DFT results

Crystal  Symmetry  Case  Functional  Remark  Substitution energy [eV]
Sn4AsTe7  No. 164  S atom occupying a Te lattice site (site 4 of 4), 1 in 21  PET-MAD-S 1.6 (machine-learned potential)  doubtful: it includes the strain energy of another functional's geometry  0.26
CrIr3  No. 221  Ru atom occupying a Cr lattice site, 1 in 8  DFT-r2SCAN  doubtful  0.80
Co2Al5  P63/mmc  Mn substituting for Co (6-fold site), 1 in 8  PET-OMat-S (machine-learned potential)  -  1.35
Sb2STe2  No. 8  Se atom occupying a S lattice site (3-fold site), 1 in 6  rev-vdW-DF2  -  0.03
La2Pd3ZnSn4  No. 21  Sb atom occupying a Sn lattice site (site 1 of 3), 1 in 12  DFT-r2SCAN  -  0.05
BaPtZn  P63/mmc  La substituting for Ba, 1 in 8  r2SCAN+SOC  -  -0.38
Sc4InAlN6  No. 25  Pb atom occupying an In lattice site, 1 in 4  DFT-r2SCAN  -  2.99
BaZn2  No. 74  Ca atom occupying a Ba lattice site, 1 in 8  DFT-HSE06  -  -0.05